{"formula": "orthorhombic W3TiSe4Te4", "sg": "Pmm2", "xc": "DFT-PBEsol", "remark": "doubtful: it includes the strain energy of another functional's geometry", "E_f [eV per atom]": -0.4}
{"formula": "MnGe4", "sg": "Im-3m", "xc": "DFT-r2SCAN", "E_f [eV per atom]": 0.2}
{"formula": "Ag2CdGeS2Se2", "sg": "Fmm2", "xc": "DFT-r2SCAN", "E_f [eV per atom]": -0.4}
{"formula": "monoclinic YClBr2", "sg": "C2/m", "xc": "DFT (LDA)", "E_f [eV per atom]": -2.3}